Crystal & Space group & Functional & Debye temperature derived from elastic moduli [K] \\
\hline
Ta3Mo5 & C2, no. 5 & DFT (PBEsol) & 374.2 \\
YInS3 & Pnma, no. 62 & DFT (PBEsol) & 222.8 \\
BaPdBi2 & Cmcm, no. 63 & DFT (r2SCAN) & 157.3 \\
FrScTe2 & P63/mmc & DFT (PBEsol) & 173.8 \\
BaTaP2 & R-3m, no. 166 & hybrid DFT (HSE06) & 326.5 \\
Ir4Sb4TeSe3 & R3 & DFT (PBEsol) & 336.6 \\
NbMoGe4 & C2/m, no. 12 & DFT (PBEsol) & 514.6 \\
WSi3C4 & Amm2, no. 38 & DFT (PBEsol) & 631.4 \\